Simulation summary

When a bismuth-on-silicon substitution (site 4 of 4) in Pd1 Si4 Ti3 (space group Pm) (12.5% Bi-doped) is calculated with TPSS, the density of states within about 0.4 eV of the Fermi level is 0.594 states/eV per atom.

When a neutral ruthenium vacancy defect in Co1 Ru3 Y2 (space group R-3m) (simulation box of 24 atoms) is calculated with PBEsol (remark: doubtful), the density of states within about 0.4 eV of the Fermi level is 1.105 states/eV per atom, the net spin moment of the cell is 3.019 μB and the largest spin moment on one atom is 0.837 μB.

We ran PBEsol on a copper-on-manganese substitution in B2 Mn1 (space group P6/mmm) (site fraction 1/8) and found that its density of states within about 0.4 eV of the Fermi level is 0.330 states/eV per atom, its spin polarisation near the Fermi level is 18.49 %, its net spin moment of the cell is 3.859 μB and its largest spin moment on one atom is 2.334 μB.

We ran optB88-vdW on In3 Li1 (space group Pm-3m) and found that its density of states within about 0.4 eV of the Fermi level is 0.398 states/eV per atom.